First-principles data

Compound	Symmetry	Case	Method	Total DOS at the Fermi energy [states/eV per atom]	Spin polarisation near the Fermi level [%]	Highest spin magnetic moment among all atomic sites [μB]
TaTi2MoCN3	P3m1, No. 156	constrained to the TaMoW2CN3 lattice	PBE	0.504	-4.01	0.381